We ran HSE06 on the complex formed by Si replacing Hf and Ta replacing Hf in monoclinic HfO2 (charge 0, spin 1/2, about C1 symmetry, nucleus: Ta with 7 O at 1.97 to 2.24 Å, part of the defect, 4.0 Å from the atom with the most spin) (remark: transition-metal guests' couplings missed their lab check; the isotropic part lacks core polarization; in a test radical the isotropic part was over 25% off the all-electron value) and found that its tantalum-181 axial hyperfine constant (A∥ − a)/2 is 1.18 MHz.